Simulation summary

1. Ni atom at the [1-210]-axis symmetric tilt grain boundary on the (10-13) plane of hcp Ru, substituting for Ru 2.3 Å from the boundary plane, one solute atom per 0.67 nm²: r²SCAN (remark: this method missed its lab check) energy change on moving the solute from a substitutional site in bulk Ru to the segregation site -0.08 eV